Simulation summary

| Compound | Symmetry | Functional | Result |
|---|---|---|---|
| Zn2SeTe | Pmn21 | DFT-PBEsol | volume 25 Å³/atom |
| MnNiB3O7 | Cmme | DFT-r2SCAN | largest spin moment on one atom 4.630 μB |